Calculated properties

Q: What does HSE06-D3//r2SCAN+rVV10 give for RuO4 precursor or reactant on a fluorinated monoclinic HfO2(-111) surface with 18.3 fluorine atoms per nm² (molecularly adsorbed at 0.76 per nm²) (remark: not checked against measurements; the surface is metastable, as it has a lower form; a bond of the surface opens)?
A: The E_ads (negative for stable adsorption) is -0.75 eV.

Task: estimate the r2SCAN meta-GGA result for a Ni dopant on a Co site in CoSi (P213) (remark: not checked against measurements).
Answer: E_f − E_f,min for Ni sites, Co-rich limit bounded by zero native defect formation energy 0.16 eV, E_f − E_f,min for Ni sites, Si-rich limit bounded by zero native defect formation energy 0.00 eV and ΔEf relative to the most stable Ni site (midpoint chemical potentials) 0.00 eV

Task: estimate the r2SCAN-D4//ωB97X-D3(BJ) result for the gas-phase dissociative ionization e⁻ + Si(OtBu)2 → Si(OtBu)⁺ + OtBu + 2 e⁻ (remark: not checked against measurements).
Answer: thermodynamic energy threshold E_thr at 0 K 10.54 eV

Task: estimate the transition-state theory on rev-vdW-DF2//r2SCAN+rVV10 result for the reaction Ru(tmm)(CO)3 → Ru(tmm)(CO)2* + CO (Ru(tmm)(CO)3 = tricarbonyl(trimethylenemethane)ruthenium) at a full inhibitor layer of benzotriazole (bound by benzotriazole + NH2* → C6H4N3* + NH3; 3.4 per nm²) on amorphous Si3N4 with 4.3 NH2 and 4.3 NH per nm² (1.16 nm² cell, gas at 10 Pa) (remark: not checked against measurements; from a constrained structure, not a true saddle; its edge-sharing tetrahedra may be unusually reactive; one patch of a glass that a learned potential made; the slab has a lower form; with estimated vibrations).
Answer: Arrhenius activation energy of the reaction from the adsorbed state at 250 °C 3.73 eV, log10 of the first-order rate constant for reaction of the adsorbed species, in s⁻¹, at 250 °C -22.5 and log10 of the reaction probability at 250 °C -36.2

Q: What does optB88-vdW//rev-vdW-DF2 give for the reaction NH* → H* + N* on Mo/N-terminated β-Mo2N(001) (remark: not checked against measurements)?
A: The ΔrE for separately adsorbed species is -0.01 eV.

Task: estimate the r2SCAN meta-GGA result for an O atom (bonded to 1 In and 2 Ga; 3.61 Å from the defect) at interstitial H (charge -1; as H on metal; nearest metals Ga at 1.7 Å, Zn at 1.7 Å, In at 3.0 Å, Ga at 3.0 Å and In at 3.2 Å) in amorphous phase of In-Ga-Zn-O with 2:2:1 cation stoichiometry (remark: such values missed their lab check; a learned potential made the glass; usually not the lowest form at this charge; includes a lasting rearrangement of the glass; the sign means little, as η is near 1).
Answer: electric quadrupole coupling constant C_Q of the O-17 nucleus 3.28 MHz and asymmetry ηQ of the quadrupole coupling tensor 0.92

Q: What does r2SCAN ΔSCF on r2SCAN+rVV10 geometries give for a surface Si atom (bonded to 3 Si, and to O of the adsorbate; level with the adsorbate-free surface's top heavy atom) beside reacted acetylacetone (enol) (turned into C5H9O2 (with H from the slab, on Si)) on 2×1-reconstructed Si(100) slab with both atoms of every dimer singly H-terminated (adsorbed at an areal density of 0.85/nm²) (remark: other products may be lower)?
A: The EB(Si 2p3/2) (adsorbate-free surface E_vac = 0, calibrated to one experimental line) is 104.74 eV, the Si 2p3/2 CLS relative to the substrate component is 0.89 eV, the Si 2p3/2 initial-state shift vs. the substrate line is 0.54 eV and the final-state contribution to the Si 2p3/2 core-level shift relative to the substrate peak is 0.35 eV.

Task: estimate the RPBE result for an Ir dopant on a Ni site in NiAl (Pm-3m) (remark: not checked against measurements).
Answer: E_f − E_f,min for Ir sites, Ni-rich limit bounded by zero native defect formation energy 0.00 eV, E_f − E_f,min for Ir sites, Al-rich limit bounded by zero native defect formation energy 0.00 eV and ΔEf relative to the most stable Ir site (midpoint chemical potentials) 0.00 eV

Q: What does LAK on r2SCAN geometries give for an O atom (bonded to 2 In and 2 Ga; 2.49 Å from the defect) at an O vacancy holding one H (charge +1; as H on metal; the missing O was bonded to 1 In and 2 Ga; nearest metals Ga at 2.1 Å, Ga at 2.4 Å, In at 2.7 Å, Zn at 3.2 Å and Zn at 3.2 Å) in amorphous phase of In-Ga-Zn-O with 2:1:2 cation stoichiometry (remark: such values missed their lab check; a learned potential made the glass)?
A: The electric quadrupole coupling constant C_Q of the O-17 nucleus is 3.79 MHz.

Task: estimate the rev-vdW-DF2 result for SiH2 adsorbed on Si-terminated TaSi2(10-12).
Answer: net Bader charge of the adsorbate -0.34 e, work function change upon adsorption at one adsorbate per 1.53 nm² -0.07 eV and highest harmonic vibrational frequency of the adsorbate 2126 cm-1

Task: estimate the RPBE//r2SCAN+rVV10 result for H-adsorbed W(110) (θ = 4.7 H/nm², initially adsorbate-free surface) (cell area 0.85 nm²) (remark: r2SCAN+rVV10 missed its lab check on level shifts).
Answer: work function Φ 4.55 eV and work function change relative to the unmodified surface -0.10 eV

Q: What does HSE06 on r2SCAN geometries give for an O atom (neighbours Zn at 1.97 Å (which has 4 O), Zn at 1.98 Å (4 O), In at 2.22 Å (6 O), In at 2.35 Å (5 O); 2.48 Å from the defect) at an O vacancy holding one H (charge +1; as H on metal; the missing O was bonded to 2 In and 1 Zn; nearest metals Zn at 2.1 Å, In at 2.1 Å, In at 2.1 Å, Ga at 3.0 Å and Zn at 3.5 Å) in a-InGaZnO4 model prepared by cooling at 3 K/ps (remark: such values missed their lab check; a learned potential made the glass)?
A: The electric quadrupole coupling constant C_Q of the O-17 nucleus is -4.44 MHz and the asymmetry ηQ of the quadrupole coupling tensor is 0.69.